Calculated properties

Crystal & Symmetry & System & Method & Mean isomer shift δ with respect to CaSnO$_3$ or SnO$_2$ [mm/s] \\
\hline
Ti$_4$Co$_7$Sn$_6$ & R-3m, No. 166 & 119Sn Mössbauer spectrum & r2SCAN & 1.64 \\
Ca$_3$GaSn$_3$ & C2/m, No. 12 & 119Sn Mössbauer spectrum & r2SCAN & 2.03 \\
TaVCo$_2$Sn$_2$ & Pm, No. 6 & 119Sn Mössbauer spectrum & r2SCAN & 1.43 \\
CaLaMnSnO$_6$ & P1, No. 1 & 119Sn Mössbauer spectrum & r2SCAN & 0.19 \\
Sr$_3$Zn$_6$Sn$_5$ & Pmmn, No. 59 & 119Sn Mössbauer spectrum & r2SCAN & 2.03 \\
Nb$_{12}$Sn$_3$Te & Pmmm, No. 47 & 119Sn Mössbauer spectrum & r2SCAN & 1.39 \\
NbSn & Cmcm, No. 63 & 119Sn Mössbauer spectrum & r2SCAN & 1.83 \\
La3NiSn3 & C2/m & 119Sn Mössbauer spectrum & r2SCAN & 1.91 \\
Ti$_{12}$AlSn$_3$ & Pmmm, No. 47 & 119Sn Mössbauer spectrum & r2SCAN & 1.49 \\
Ca$_3$Fe$_6$Sn$_2$O$_{16}$ & Pm, No. 6 & 119Sn Mössbauer spectrum & r2SCAN & 0.23 \\
VSn$_2$ & Fddd, No. 70 & 119Sn Mössbauer spectrum & r2SCAN & 2.17 \\
In4Sn3 & P21/m & 119Sn Mössbauer spectrum & r2SCAN & 2.52 \\
Pr$_5$Rh$_4$Sn$_{10}$ & P4/mbm, No. 127 & 119Sn Mössbauer spectrum & r2SCAN & 1.93 \\
Ba2Au3InSn4 & P-4m2 & 119Sn Mössbauer spectrum & r2SCAN & 2.10 \\
HgSn$_4$Se$_8$ & R-3m, No. 166 & 119Sn Mössbauer spectrum & r2SCAN+rVV10 & 1.91 \\
Ba$_3$Zn$_4$Sn$_4$ & Immm, No. 71 & 119Sn Mössbauer spectrum & r2SCAN & 1.87 \\